compound & space group & system & method & remark & result \\
\hline
NiCuAl2 & P4/mmm & on the lattice of NiPtAl2 & AM05 & - & density of states within about 0.2 eV of the Fermi energy 0.248 states/eV per atom; mean Fermi velocity ⟨v$_{F}$⟩ 9.113 10⁵ m/s; highest spin magnetic moment among all atomic sites 0.000 μB \\
Na$_{3}$AgTe & P6$_{3}$/m & - & revTPSS & doubtful & density of states within about 0.2 eV of the Fermi energy 0.208 states/eV per atom \\
Ni2CuIn & P4/mmm & - & LDA & - & density of states within about 0.2 eV of the Fermi energy 0.340 states/eV per atom; mean Fermi velocity ⟨v$_{F}$⟩ 4.443 10⁵ m/s \\
Zr$_{5}$Hg & P4/mmm & - & PBEsol & - & density of states within about 0.2 eV of the Fermi energy 1.083 states/eV per atom; Hill shear modulus 36.04 GPa; modulus of elasticity (Hill average) 96.71 GPa; second-order elastic constant C$_{11}$ 156.7 GPa; second-order elastic constant C$_{12}$ 55.68 GPa; second-order elastic constant C$_{13}$ 88.71 GPa \\